Simulation summary

tetragonal Li$_4$RhH$_4$ (I4/m, No. 87)
functional: PBEsol
density: 2.86 g/cm^3
density of states at the Fermi level: 0.14 per eV per atom
expt.: density = 2.707 g/cm³ (tetragonal, single crystal, single-crystal X-ray diffraction)

hexagonal BaPt$_4$Cu (P-6m2, No. 187)
functional: r2SCAN
volume: 18.8 Å³ per atom

Ba4ScHfTa2O12 (R-3m), neutral O vacancy, O-rich
functional: r2SCAN
formation energy: 7.03 eV

tetragonal RbRhGe (P4/nmm, No. 129)
functional: r2SCAN
density: 4.38 g/cm^3
decomposition energy (negative if stable): -75 meV per atom
atomization energy per atom: 3.80 eV/atom
density of states at the Fermi level: 0.22 per eV per atom